Computed values

trigonal LaSc₂NO₂ (space group #164), Vac(Sc) (q = 0) center, 24-site supercell by HSE06 -> DOS within ~0.4 eV of EF 0.154 states/eV per atom
tetragonal Sr₂MgGa₃Sn₄ (space group #115), Vac(Sn) (q = 0) center (site 3 of 3), 30-site supercell by r2SCAN (remark: doubtful: a label or description may not fit the structure that was computed) -> DOS within ~0.4 eV of EF 0.385 states/eV per atom
Pt2S2SeTe (space group P2/m), neutral S-on-Te antisite, 24-atom cell by HSE06 -> DOS within ~0.4 eV of EF 0.044 states/eV per atom
monoclinic Ta₄Se₅S₃ (space group #8) by r2SCAN+D3(BJ) -> DOS within ~0.4 eV of EF 0.447 states/eV per atom, VRH shear modulus G 24.62 GPa, Hill-averaged Young's modulus 62.07 GPa, energy relative to the composition-weighted average of TaSe₂ and TaS₂ in their R-3m forms 0.371 meV per atom, polycrystalline Poisson's ratio ν (Hill average) 0.261
Ta2Nb2MoSe10 (space group R3m), neutral Se vacancy (site 2 of 10), 45-atom cell by r2SCAN+D3(BJ) -> DOS within ~0.4 eV of EF 0.526 states/eV per atom
orthorhombic Sr₆IrRh (space group #38), Vac(Sr) (q = 0) center (site 3 of 4), 24-site supercell by HSE06 -> DOS within ~0.4 eV of EF 0.496 states/eV per atom
monoclinic Te₆As₇P (space group #6) by LDA -> DOS within ~0.4 eV of EF 0.219 states/eV per atom
tetragonal TiCoAl (space group #107), Vac(Co) (q = 0) center, 27-site supercell by r2SCAN -> DOS within ~0.4 eV of EF 0.884 states/eV per atom